Calculations on a Zn atom (bonded to 4 O; 3.74 Å from the defect) at an O vacancy (charge 0; the missing O was bonded to 1 In, 1 Ga and 1 Zn; nearest metals In at 1.4 Å, Ga at 1.4 Å, Zn at 2.6 Å, Zn at 3.4 Å and Zn at 3.5 Å) in amorphous InGaZnO4 of low density (5.24 g/cm³) with LAK on r²SCAN geometries (remark: such values missed their lab check; a learned potential made the glass) yield a C_Q(⁶⁷Zn) of -17.2 MHz.
Calculations on an S atom (in Br2HHfS; bonded to H and Hf; accepting an H bond from O) of the adsorbed product of the step O-HfBr3* + H2S → O-HfBr2(SH)* + HBr (earlier: HfBr4 binds at O-H and loses Br as HBr) on hydroxylated α-cristobalite SiO$_{2}$(101) (single silanols, 4.9 OH/nm²) (coverage 0.61 × 10¹⁴ cm⁻²) with HSE06 ΔSCF on r²SCAN+rVV10 geometries (remark: its lab check passed, but had no case like this; the product may have lower forms) yield a S 2p3/2 core-level binding energy (CLBE, from the surface's pre-adsorption vacuum level, aligned to one measured peak) of 167.95 eV.
Calculations on a substitutional tin impurity at the hafnium site in monoclinic hafnia (P2$_{1}$/c) (ground-state structure at each charge state q) with DFT-HSE06 (remark: it may have changed its form; not checked against measurements) yield a formation energy at -2% (001) biaxial strain relative to the unstrained crystal, charge state -2, Fermi level at the valence band maximum of 526 meV.
With RPBE//rev-vdW-DF2, we obtain for the reaction SiHI2* → SiI2* + H* on Co/Si-terminated CoSi2(110) (remark: not checked against measurements; an adsorbate has partly split) a ΔE$_{rxn}$ (species adsorbed separately) of -0.06 eV.
Calculations on a Ga atom (bonded to 4 O; 2.36 Å from the defect) at interstitial H (charge -1; as a hydroxyl; nearest metals Ga at 2.4 Å, Ga at 2.5 Å, Ga at 2.5 Å, Ga at 2.6 Å and Ga at 2.9 Å) in non-crystalline Ga$_{2}$O$_{3}$ with DFT-r2SCAN (remark: such values missed their lab check; a learned potential made the glass; metals trap two of the electrons, and in HSE06 such forms are almost never as stable as charge +1) yield a nuclear quadrupole coupling constant C_Q of ⁷¹Ga of -12.0 MHz and an electric-field-gradient (EFG) asymmetry η of 0.52.
Calculations on a top Cu atom (originally bonded to 3 I) on CuI(110) (surface area of 1.52 nm² per cell) with r²SCAN+rVV10 yield an atomic charge of Cu from Bader analysis of 0.36 e and a bond length from the Cu atom to its nearest bonded surface atom of 2.52 angstrom.
Calculations on the reaction Co(CH$_{3}$)Cl* + H* → CoCl* + CH$_{4}$* on the Co(0001) surface with harmonic transition-state theory on optB88-vdW//rev-vdW-DF2 (remark: the same calculation in rev-vdW-DF2 missed its lab check on barriers; the saddle is only one stage's, and another may be higher; DFT didn't follow the whole path) yield a log10(k$_{f}$/s⁻¹) at 200 °C, per site at unit coverages of 5.5, a log10(k$_{f}$/s⁻¹) at 300 °C, per site at unit coverages of 7.0, a log10(k$_{f}$/s⁻¹) at 400 °C, per site at unit coverages of 8.1 and a log10 of the reverse rate constant in s⁻¹ at 300 °C, per site at unit coverages of 5.4.
With RPBE, we obtain for oxygen vacancy near the interface of silicon (001) with Si$_{4}$O$_{5}$N$_{2}$ (0.8 Å into the amorphous Si4O5N2 from interface 1, total charge 0, reaction: among the atoms of Si-Si + H2, a step that breaks H-H and forms Si-H and Si-H) (remark: one path at one site in one model; not checked against measurements) an energy of the final state relative to the initial state of -1.86 eV.
Calculations on gaseous SbH2(SH) with PBE0-D3(BJ) yield a Sb-H bond length (central atom to ligand) of 1.711 angstrom, a Sb-S bond length (central atom to ligand) of 2.426 angstrom, a partial charge on the central Sb from IAO population analysis of 0.43 e and a Q$_{Bader}$ of the central Sb of 1.05 e.
Calculations on oxygen vacancy near the a-HfO$_{2}$/a-InGa$_{3}$Zn$_{2}$O$_{8}$ interface (0.2 Å into the amorphous HfO2 from interface 1, total charge +2, reaction: H in the O vacancy + H on a nearby anion → the vacancy + H2) with DFT-HSE06 (remark: one path at one site in one model; an end point may not be fully relaxed; the products have a lower arrangement; not checked against measurements) yield a reverse reaction barrier of 0.40 eV.
Calculations on the reaction [C2H3O2]* + AlMe3 → Me* + [C2H3O2]AlMe2* (AlMe3 = trimethylaluminium) at a full inhibitor layer of acetic acid (bound by AcOH → C2H3O2* + ½ H2; 6.7 per nm²), less one molecule per cell, on Cu (111), bare (1.48 nm² slab cell, gas phase at 10 Pa) with transition-state theory on rev-vdW-DF2//r²SCAN+rVV10 (remark: not checked against measurements; with estimated vibrations) yield a log10 of the forward rate constant from the adsorbed state (s⁻¹) at 250 °C of 6.2.
With LAK + Boltzmann transport with a constant mean free path, we obtain for GaZnLa (P6$_{3}$/mmc) (geometry optimized at the r²SCAN level) (remark: not checked against measurements) a relative resistivity change in a transverse magnetic field (orbital effect, averaged over three axes, B times mean free path of 100 T nm) of 2.0 %, a relative resistivity change in a transverse magnetic field (orbital effect, averaged over three axes, B times mean free path of 1000 T nm) of 65 %, a longitudinal Lorentz-force magnetoresistance Δρ/ρ$_{0}$ (three-axis mean, B × mean free path = 100 T nm) of 0.68 % and a longitudinal Lorentz-force magnetoresistance Δρ/ρ$_{0}$ (three-axis mean, B × mean free path = 1000 T nm) of 12 %.